First-principles data

According to HSE06 ΔSCF on r²SCAN+rVV10 geometries, a surface O atom (bonded to H and Hf, and to In of the adsorbate; level with the adsorbate-free surface's top heavy atom) beside the adsorbed product of the step O-H* + InMe3 → O-InMe2* + CH4 on hydroxylated (-111) facet of m-HfO2 bearing 2.3 terminal and 2.3 bridging OH groups plus 2.3 adsorbed H2O per nm² (at a coverage of 0.76/nm²) (remark: its lab check passed, but had no case like this; the product may have lower forms) has an O 1s binding energy (referenced to the vacuum level of the adsorbate-free surface, calibrated to one measured line) of 536.13 eV and a ΔE_B(O 1s) relative to the substrate line of 1.40 eV.
At the r2SCAN level, the vacancy–Sn complex (Va_O–Sn_Si) in alpha-quartz SiO2 (ground-state configuration in each charge state) (remark: the supercell may bias an open shell's anisotropy; not checked against measurements) shows a minimum principal component of the elastic dipole tensor, charge state -1, Fermi level at the valence band maximum (positive for expansion) of -1.5 eV, a second-largest principal value of the elastic dipole tensor P_ij at q = -1 with the Fermi level at the valence band edge (positive sign for expansion) of 3.2 eV and a P_max(q = -1, E_F = E_VBM), largest eigenvalue of the elastic dipole tensor (positive = expansion) of 6.7 eV.